r2SCAN predicts that Fe2Ni in I4/mmm has a magnetization μ_0M (r2SCAN) of 2.13 T.